With EAM (force field), we obtain for hexagonal TiCu$_2$ (P6$_3$/mmc) (remark: without LO-TO splitting) an ω$_{max}$(Γ) of 358 cm-1.